NbFeB (0001) surface [P6̄2m, hexagonal], outermost layer Nb₃B, subsurface Fe₃B₂
functional: r2SCAN meta-GGA
workfunction: 4.00 eV

KEuCu₂Te₄ (1 0 1) surface [P4mm, tetragonal], outermost layer Cu, subsurface Te
functional: r²SCAN+rVV10
workfunction: 5.00 eV